{"compound": "HfSiO4", "space_group": "I41/amd", "method": "BSE on r²SCAN", "X-ray linear dichroism (XLD) at the oxygen K edge [Mb]": 0.893, "BSE depth of the lowest-energy O K-edge XAS peak below the CBM [eV]": 0.2}